DFT results

a Ge dangling bond (backed by three Ge) near the interface of HfO2 on Ge(001), 0.6 Å into the Ge from interface 1, the upper (001) face of Ge against HfO2, total charge 0, reaction: Ge• + H2O → Ge-OH + H by r2SCAN meta-GGA (remark: one path at one site in one model; the released atom ends up bonded, not free; not checked against measurements) → forward barrier height 0.79 eV, reverse barrier 0.11 eV, reaction energy 0.68 eV
h-boron nitride, Al incorporated on the B sublattice (Al(B)), net magnetization 1 μB (q = -1), 0 μB (q = -2) by DD-r2SCAN (remark: one charge is never the lowest (negative U)) → ΔQ (-1/-2) 2.03 amu^½ Å, largest single-atom relaxation between charge states -1 and -2 0.20 angstrom
reaction Ru(CH2CHCH2)2(cod)* → Ru(CH2CHCH2)(CH2CHCH)(cod)* + H* on Ru(0001) precovered with 7.5 O per nm², 1.59 nm² cell, cod: 1,5-cyclooctadiene by RPBE//rev-vdW-DF2 → difference in gas-referenced transition-state energy between the covered and clean surfaces (covered − clean) 0.37 eV
a free-standing (210) film of 8 cation layers cut from antipolar orthorhombic (Pbca) ZrO2, indexed on a 10.1 × 5.3 × 5.1 Å cell, with 6 H2O taken up on each face per 74 Å² cell by r2SCAN+rVV10 (remark: not checked against measurements) → ECoN in cation layer 1 from the surface (mean of both sides) 6.8, ECoN in cation layer 2 from the surface (mean of both sides) 6.8, ECoN in cation layer 3 from the surface (mean of both sides) 6.8, ECoN in cation layer 4 from the surface (mean of both sides) 6.8
amorphous In-Ga-Zn oxide (In:Ga:Zn = 3:2:1), In atom (neighbours O at 2.04, 2.10, 2.10, 2.12, 2.37 and 2.50 Å; nearest metal Zn at 3.05 Å; 2.33 Å from the defect) at interstitial H (charge +1; as a hydroxyl; nearest metals In at 2.3 Å, In at 2.5 Å, In at 2.6 Å, Zn at 2.7 Å and In at 2.8 Å) by r2SCAN ΔSCF (remark: not checked against measurements; a learned potential made the glass; without the cell's charged background, about 0.2 eV higher per unit of positive charge) → In 3d binding energy relative to the average for indium in the defect-free film 0.33 eV
Li-Ta co-doped h-BN-like GaN (16.7% Li, 16.7% Ta of cation sites), constrained to be planar, fully relaxed, single Ga32Li8Ta8N48 SQS by HSE06 on r2SCAN+rVV10 geometries (remark: not checked against measurements) → energy difference from the wurtzite phase, E − E_wurtzite 168.1 meV per formula unit
antipolar orthorhombic (Pbca) Hf0.5Zr0.5O2 with uncompensated vacancies on 1.56% of the O sites, clamped to the polar phase's (001) plane at +2% biaxial strain, in its own lowest orientation, one quasi-random Hf16Zr16O63 cell by DFT-LDA (remark: not checked against measurements) → min(a_pc, b_pc, c_pc) 4.882 angstrom, intermediate pseudocubic lattice constant 5.097 angstrom, largest pseudocubic lattice parameter 5.301 angstrom
amorphous Al2O3 on monolayer WSe2, O atom (bonded to 2 H at 1.00 to 1.01 Å and 1 Al at 1.99 Å; 2.3 Å from the defect's centre; 1.0 Å into the amorphous Al2O3 from the interface) at an O dangling bond (backed by one Al) (charge -1; 1.4 Å into the amorphous Al2O3 from the interface) in a stack by r2SCAN ΔSCF on HSE06+D3(BJ) geometries (remark: atoms' shifts narrowly missed their lab check; one small model of the interface; includes a wider rearrangement of the stack; a bond of the stack has broken) → O 1s core-level shift relative to the same atom in the defect-free structure 0.85 eV
SiMe3(NMe2) adsorbed on bare Si(111), with adatoms and rest atoms (2×2), coverage 0.65 per nm², intact by r2SCAN+rVV10 → deformation energy of the surface 0.12 eV, E_def(adsorbate) 0.31 eV, adsorbate-surface interaction energy relative to the deformed fragments -1.98 eV, nonlocal correlation contribution to the adsorption energy (dispersion) -0.42 eV
theta-aluminium oxide, Ga-Hf pair (Ga(Al)–Hf(Al)), minimum-energy configuration at every charge state by HSE06 hybrid DFT (remark: its two charges lie on unlike sites or axes; it may have changed its form; not checked against measurements) → Fermi level above E_V at which the stable charge state changes between +1 and -1, with +2% biaxial strain in the (001) plane 5.371 eV
wz-CdSe (P6_3mc) with Br substituting on 6.25% of the Se sites, 1.1×10²¹ cm⁻³, neutral dopant repeated periodically, cell clamped at the dopant-free r2SCAN+rVV10 lattice, SO coupling ignored by LAK on r2SCAN geometries (remark: not checked against measurements) → Ω_cell × rms electron–dopant matrix element M_kk′ for k and k′ 0.45 Å⁻¹ apart at 0.98 eV from the band edge 52 eV Å³
W diffusion along the Σ5 (001) twist grain boundary in bcc Mo by RPBE (remark: the same calculation in r2SCAN missed its lab check) → [310] diffusion activation energy, migration plus any defect formation 2.44 eV, [-130] diffusion activation energy, migration plus any defect formation 2.44 eV, minimum activation energy over directions, referenced to bulk diffusion -1.77 eV, lowest grain-boundary diffusion activation energy relative to bulk, including the segregation energy -1.74 eV
zinc diffusion along the coincidence-site-lattice interface between copper (111) and nitrogen-terminated TiN(111), 4:3 coincidence cell, rotation angle 30°, TiN strained by -2.4% and -2.4% by RPBE (remark: the same calculation in r2SCAN missed its lab check; an idealized interface) → relative stability of substitutional Zn (energy above the lowest-energy Zn state there) 0.00 eV, relative energy of the substitutional Zn–vacancy pair on Cu sites, referenced to the most stable Zn state there 0.09 eV
SiH3SiH* → SiH3* + SiH* on the Si-terminated HfSi(210) surface (b < c < a) by RPBE//rev-vdW-DF2 (remark: not checked against measurements; an adsorbate has partly split) → reaction energy with each species adsorbed separately 0.18 eV
o-HfO2 (Pca2₁, polar) with 3.12% of O sites vacant and uncompensated, (001) film at -2% biaxial strain (Hf32O62 cell), homogeneous reversal with exchange of polar and spacer layer roles by r2SCAN meta-GGA (remark: not checked against measurements) → ferroelectric switching barrier 82.0 meV per formula unit, energy of the switched state referenced to the as-built state, dopants staying on the same sites 11.2 meV per formula unit, half of the polarisation reversal 2P_s along the c-axis 58.9 μC cm⁻²
homogeneous gas-phase ligand exchange Hf(N(CH3)2)4 + SiH2I2 → Hf(N(CH3)2)3I + SiH2IN(CH3)2 by transition-state theory with Eckart tunneling on ωB97M-V//ωB97X-D3(BJ) (remark: not checked against measurements; overstated, as the saddle lies below the reactants) → log10 of the per-collision reaction probability at 100 °C in the high-pressure limit -5.4, log10 of the per-collision reaction probability at 200 °C in the high-pressure limit -5.9, log10 of the per-collision reaction probability at 300 °C in the high-pressure limit -6.2, log10 of the per-collision reaction probability at 400 °C in the high-pressure limit -6.4
AlSb (space group F-43m), recoiling Al atom, bonded to 4 Sb, 144-atom cell at 0 K, kicked along [1 1 0.17], 28° from pointing at a bonded neighbour, on a line that passes 0.5 Å from the Al atom 4.3 Å ahead by r2SCAN molecular dynamics (remark: not checked against measurements; from the kinematics of one head-on collision with a free atom) → minimum xenon ion kinetic energy to reach the recoil threshold for any stable defect 26.5 eV, knock-on threshold E_th (incident electron energy, any stable defect) 160 keV
hydroxylated monoclinic HfO2(-111), with 2.3 terminal OH and 2.3 bridging OH per nm², band of the skeletal bend at Si bonded to two C, N and O (2 modes per cell) at the reacting site after the step O-H* + SiMe2(NMe2)2 → O-SiMe2(NMe2)* + HNMe2, 1.3 nm² cell by r2SCAN+rVV10 (remark: such values missed their lab check in r2SCAN+rVV10; the product may have lower forms; less sure, as it couples to atoms that were held) → harmonic wavenumber of the lowest mode in the band 359 cm⁻¹, harmonic wave number of the uppermost mode in the band 379 cm⁻¹
polar orthorhombic (Pca21) ZrO2 with Sn on 6.25% of the cation sites, (001) film at -2% biaxial strain, one quasi-random Zr30Sn2O64 cell, single domain, axis 1 the long one and 3 along the polarization as counted from fluorite by r2SCAN+rVV10 (remark: not checked against measurements) → d33,eff of a clamped film along the film normal -2.86 pm/V
beta-Si3N4 (space group P63/m), interstitial Ta, net spin 2 μB at charge +1 and 1 μB at charge 0 by HSE06 hybrid DFT → ΔQ (+1/0) 1.06 amu^½ Å, largest single-atom relaxation between charge states +1 and 0 0.07 angstrom
a-InGaZnO4 obtained at a quenching rate of 3 K ps⁻¹, O atom (bonded to 1 In, 1 Ga and 1 Zn; 2.91 Å from the defect) at an O vacancy holding one H (charge -1; as H on metal; the missing O was bonded to 1 In, 1 Ga and 1 Zn; nearest metals Zn at 1.7 Å, In at 2.0 Å, Ga at 2.6 Å, Ga at 3.4 Å and Ga at 3.6 Å) by r2SCAN meta-GGA (remark: not checked against measurements; a learned potential made the glass; metals trap two of the electrons, and in HSE06 such forms are almost never as stable as charge +1; without the cell's charged background, about 0.2 eV higher per unit of positive charge; with the core hole its sign may differ) → initial-state O 1s core-level binding energy shift relative to the O average in the defect-free film -0.02 eV, initial-state chemical shift of the O 1s XPS binding energy from the same atom's defect-free value 0.07 eV
dissociation step *RuCl2(CO)3 → *RuCl2(CO)2 + *CO on the (110) facet of RuAl terminated by both Al and Ru by harmonic transition-state theory on optB88-vdW//rev-vdW-DF2 (remark: the same calculation in rev-vdW-DF2 missed its lab check on barriers; the barrier may be too low, as DFT didn't follow the whole path; it probably has a faster way to split) → log10 of the rate constant of the forward reaction in s⁻¹ at 200 °C 10.0, log10 of the rate constant of the forward reaction in s⁻¹ at 300 °C 10.6, log10 of the rate constant of the forward reaction in s⁻¹ at 400 °C 10.9, log10 of the reverse rate constant in s⁻¹ at 300 °C, per site at unit coverages 3.7, log10 of the reactive sticking coefficient at 300 °C 0.0
amorphous Ga-Zn-O with Ga:Zn = 1:2, O atom (of a hydroxyl; neighbours Zn at 1.91 Å (which has 4 O), Zn at 1.96 Å (4 O); H at 0.984 Å; 0.98 Å from the defect) at interstitial H (charge +1; as a hydroxyl; nearest metals Zn at 2.3 Å, Zn at 2.4 Å, Ga at 2.5 Å, Zn at 2.8 Å and Zn at 3.0 Å) by LAK with a full core hole on r2SCAN geometries (remark: such values missed their lab check; a learned potential made the glass) → O K-edge absorption onset shift relative to the same atom without the defect 1.67 eV, change in oxygen K-edge X-ray absorption centroid energy from that of the same atom without the defect 1.12 eV
a-In–Ga–Zn–O with cation ratio In:Ga:Zn = 1:3:2, O atom (bonded to 2 Ga and 1 Zn; 2.42 Å from the defect) at an O vacancy with one H 2.5 Å away (charge -1; as H on metal; the missing O was bonded to 2 In, 1 Ga and 1 Zn; the metals nearest to the vacant site are In at 1.8 Å, In at 1.9 Å, Ga at 2.3 Å, Zn at 2.5 Å and Zn at 3.7 Å) by r2SCAN meta-GGA (remark: not checked against measurements; a learned potential made the glass; metals trap two of the electrons, and in HSE06 such forms are almost never as stable as charge +1; without the cell's charged background, about 0.2 eV higher per unit of positive charge; with the core hole its sign may differ) → initial-state O 1s core-level binding energy shift relative to the O average in the defect-free film 0.21 eV, initial-state chemical shift of the O 1s XPS binding energy from the same atom's defect-free value 0.49 eV
wurtzite gallium(III) nitride (space group P63mc, No. 186), Fe-Li pair (Fe(Ga)–Li(i)), minimum-energy configuration at every charge state by r2SCAN meta-GGA (remark: not checked against measurements) → relaxation volume in charge state 0 7.0 Å³, strain derivative of the formation energy in charge state 0 under tensile biaxial strain in the (001) plane -127 meV/%, strain derivative of the defect formation energy for uniaxial stress along [100] (tensile strain positive), charge state 0, minimum over defect orientations -59 meV/%, rate of change of the formation energy with uniaxial-stress tensile strain along [100], q = 0, highest value over orientations -34 meV/%
α-cristobalite SiO2(101) with a single-silanol density of 4.9 nm⁻², band of the C-C stretch of CH bonded to two C and Hf (the lower in wavenumber of 2 such; one mode per cell) at the reacting site before the step O-Hf(C5H5)(OH)2* + H2O → O-Hf(OH)3* + CpH (earlier: HfCp(NMe2)3 binds at O-H and loses NMe2 as HNMe2, then H2O replaces the grafted group's NMe2 with OH, releasing HNMe2 (twice)), cell area 1.6 nm² by DFT (PBEsol) (remark: not checked against measurements; rough, from few k-points) → total in-plane IR intensity per cell (both components added) 0.0 km/mol
product complex (PC) of the gas-phase protolysis reaction PtF6 + HN(CH3)2 → Pt(N(CH3)2)F5 + HF, in the S = 1 spin state by ωB97X-D3(BJ) → platinum–fluorine distance for the bond that the reaction cleaves 3.60 angstrom, Mayer bond order for the platinum–fluorine bond that undergoes cleavage in the reaction 0.03, hydrogen–nitrogen distance for the bond that the reaction cleaves 2.78 angstrom, Mayer bond order for the hydrogen–nitrogen bond that undergoes cleavage in the reaction 0.00, Pt–N distance (bond formed in the reaction) 2.00 angstrom, Pt–N Mayer BO (bond made in the reaction) 0.68
a-In–Ga–Zn–O with cation ratio In:Ga:Zn = 2:1:1, In atom (neighbours O at 2.12, 2.15, 2.16, 2.17, 2.32 and 2.43 Å; nearest metal Ga at 3.02 Å; 4.3 Å from the defect) at an O vacancy holding one H (charge 0; as H on metal; the missing O was bonded to 3 In and 1 Zn; nearest metals In at 2.0 Å, In at 2.1 Å, In at 2.4 Å, Zn at 2.5 Å and Zn at 3.5 Å) by HSE06 on r2SCAN geometries (remark: a learned potential made the glass; it may ionize in a larger cell; this form is never the stable one in HSE06) → spin-up minus spin-down s-electron count in the atomic PAW sphere 0.005 electrons, p spin population ρ_p inside the atom's PAW sphere 0.000 electrons, local d spin magnetization in the PAW sphere 0.000 electrons
zircon-type hafnium orthosilicate, Co incorporated on the Hf sublattice (Co(Hf)), net magnetization 6 μB (q = +1), 5 μB (q = 0) by HSE06 hybrid DFT (remark: the same atoms are lower as another defect; the spin is unsure) → trap level E_t − E_v (+1/0) 0.33 eV, donor ionization energy (+1/0) 6.91 eV
antipolar orthorhombic (Pbca) ZrO2 with Mg on 3.12% of the cation sites, compensating vacancies on 1.56% of the O sites and uncompensated vacancies on 1.56% of the O sites, stress-free, one quasi-random Zr31MgO62 cell by r2SCAN+rVV10 → volume per cation site 33.55 Å³
bare hexagonal La2O3(0001), ordered monolayer of the amine C4H11N (R-NH2 → RNH2*, R = butyl), 2.99 molecules per nm², 2 per cell by rev-vdW-DF2 (remark: this kind of calculation missed its lab check; such tilts were far too large) → average tilt of the tails away from the perpendicular to the surface 73.5 °
amorphous In-Zn-O with In:Zn = 1:2, O atom (bonded to 1 In and 3 Zn; 2.72 Å from the defect) at an O vacancy holding one H (charge -1; as H on metal; the missing O was bonded to 3 In and 2 Zn; nearest metals In at 1.8 Å, Zn at 2.1 Å, In at 2.3 Å, In at 2.8 Å and Zn at 2.9 Å) by LAK on r2SCAN geometries (remark: such values missed their lab check; a learned potential made the glass; it may ionize in a larger cell; metals trap two of the electrons, and in HSE06 such forms are almost never as stable as charge +1; the sign means little, as η is near 1) → nuclear quadrupole coupling constant C_Q of ¹⁷O -1.32 MHz